DFT results

r²SCAN run on rhombohedral LiBiC2O6 (R-3, #148) finished: distance to the convex hull = 0.0 meV/atom, energy of cohesion = 5.22 eV atom⁻¹, ρ = 5.09 g/cm^3, E_form (SOC) = -1.555 eV atom⁻¹
r²SCAN run on TiIrPt2 (P4/mmm) finished: R(450 nm) = 66 %, R(550 nm) = 63 %, R(633 nm) = 63 %, R(650 nm) = 62 %
r2SCAN+rVV10 run on orthorhombic NpNa2Cl5 (Cmcm, #63) finished: theoretical smallest valence-to-conduction band separation at the same k-point = 1.82 eV, theoretical band-gap energy (incl. SOC) = 1.76 eV
r2SCAN+rVV10 run on triclinic C21H28Cl6O3 (P1, #1) finished: electron DOS mass mde = 7.1 m_e, effective density of states for electrons at T = 300 K = 4.7e+20 cm^-3, energy difference between the first and second conduction bands = 0.28 eV, effective mass (holes) = 27 m_e, mdh* = 12 m_e, valence band effective density of states Nv at 300 K = 1e+21 cm^-3
r²SCAN run on Y2PtSn (P21/m) finished: partial DOS of Y 4d states at EF per eV and Y atom = 0.27, partial DOS of Pt 5d states at EF per eV and Pt atom = 0.076, partial DOS of Sn 5s states at EF per eV and Sn atom = 0.009, partial DOS of Sn 5p states at EF per eV and Sn atom = 0.24
r2SCAN+rVV10 run on rhombohedral NpCsCl6 (R-3m, #166) finished: electron band mass = 5.50 m_e
r²SCAN run on WCo2Ni (I4/mmm) finished: optical absorption per unit volume of a small spherical particle in water between 400 and 700 nm = 6.4 μm²/μm³, optical absorption per unit volume of a small spherical particle in water between 700 and 1350 nm = 3.9 μm²/μm³
r2SCAN+rVV10 run on tetragonal NbCs2SBr5 (I4mm, #107) finished: band center ε_4p − E_VBM of occupied Br states = -1.70 eV
r²SCAN run on MnPt6Ga (P4/mmm) finished: logarithmic volume derivative of the magnetic moment = 0.61, bulk modulus = 232 GPa
r2SCAN+rVV10 run on triclinic C22H15Cl2O6P (P1, #1) finished: C11 = 24.8 GPa, C12 = 5.8 GPa, C13 = 7.5 GPa, C22 = 19.3 GPa, C23 = 9.3 GPa, C33 = 22.9 GPa
r²SCAN run on tetragonal Pu3RbCs4O12 (I4/mmm, #139) finished: heat of formation = -2.44 eV atom⁻¹
r²SCAN run on tetragonal Rh3NbLa2As4 (P-4m2, #115) finished: ħω_p = 2.84 eV, √⟨v_F²⟩ = 4.44 ×10⁵ m/s, product of electrical resistivity ρ and carrier mean free path λ = 31.0 ×10⁻¹⁶ Ω m², minimum plasma energy ħω_p = 1.16 eV, highest plasma frequency ωp in any direction = 3.38 eV, product of bulk resistivity and mean free path (ρ0λ) along the optimal axis = 23.0 ×10⁻¹⁶ Ω m²
r²SCAN run on monoclinic AlCu (Cm, #8) finished: unscreened free-carrier plasma energy ħω_p = 5.35 eV, minimum principal-axis bare plasma energy ħω_p,min = 4.89 eV, lowest plasmon frequency = 16.48 eV, Q_LSP (−ε′/ε″) at 633 nm = 0.27, solar energy absorption of an opaque layer = 31 %, visible light transmission (VLT) through a 10 nm film = 10 %
r2SCAN+U+rVV10 run on monoclinic NpCuBr6 (C2, #5) finished: average volume per atom = 31.9 Å³/atom
HSE06 run on hexagonal SnTi4N2Se (P-6m2, #187) finished: theoretical E_gap = 0.00 eV
r²SCAN run on tetragonal BiGaPt2Zr2 (I-42d, #122) finished: electron DOS mass mde = 1.1 m_e, effective density of states for electrons at T = 300 K = 2.7e+19 cm^-3, energy difference between the first and second conduction bands = 0.00 eV, effective mass (holes) = 1.1 m_e, mdh* = 3.4 m_e, valence band effective density of states Nv at 300 K = 1.6e+20 cm^-3